Computed values

| compound | case | method | remark | result |
|---|---|---|---|---|
| reaction Ir(EtCp)(chd)* + O* → Ir(cyclo[CH2CHCHCHCHCH])(EtCp)* + OH* on Ir(111) precovered with 5.0 O per nm² | 1.61 nm² cell, chd: 1,3-cyclohexadiene | rev-vdW-DF2 | - | C-H separation at the saddle point for the dissociating bond 1.36 Å; H-O bond length in the transition state (forming bond) 1.22 Å; transition-state imaginary-mode wavenumber with immobile slab atoms, sign dropped 1156 cm⁻¹; net Bader charge on the adsorbate in the activated complex -0.02 e; ZPVE correction to the forward barrier height -0.17 eV |
| dissociation of adsorbed CH3CHCHC into adsorbed CH3CCHC and H on the Al/Ru-terminated RuAl(110) surface | - | rev-vdW-DF2 | - | C-H separation at the saddle point for the dissociating bond 1.54 Å; transition-state imaginary-mode wavenumber with immobile slab atoms, sign dropped 796 cm⁻¹; net Bader charge on the adsorbate in the activated complex -1.41 e; ZPVE correction to the forward barrier height -0.15 eV |
| adsorbed CH3NCH2 → adsorbed CH3NCH + adsorbed H on θ-CuAl2(101) with Al/Cu termination | - | rev-vdW-DF2 | - | C-H separation at the saddle point for the dissociating bond 1.60 Å; transition-state imaginary-mode wavenumber with immobile slab atoms, sign dropped 883 cm⁻¹; net Bader charge on the adsorbate in the activated complex -1.32 e; ZPVE correction to the forward barrier height -0.19 eV |
| the reaction CH3CH2OH* → CH3CHOH* + H* on Mo(110) precovered with 4.5 N(CH3)2 per nm² | 1.12 nm² cell | rev-vdW-DF2 | the layer rearranges into a higher form than its reference, and a lower one may exist | C-H separation at the saddle point for the dissociating bond 1.58 Å; transition-state imaginary-mode wavenumber with immobile slab atoms, sign dropped 857 cm⁻¹; net Bader charge on the adsorbate in the activated complex -0.41 e; ZPVE correction to the forward barrier height -0.22 eV |
| reaction Rh(EtCp)* + O* → Rh(cyclo[C(CHCH3)CHCHCHCH])* + OH* on Rh(100) | - | rev-vdW-DF2 | the barrier may be too low, as DFT didn't follow the whole path | C-H separation at the saddle point for the dissociating bond 1.50 Å; H-O bond length in the transition state (forming bond) 1.13 Å; transition-state imaginary-mode wavenumber with immobile slab atoms, sign dropped 796 cm⁻¹; net Bader charge on the adsorbate in the activated complex -0.40 e; ZPVE correction to the forward barrier height -0.14 eV |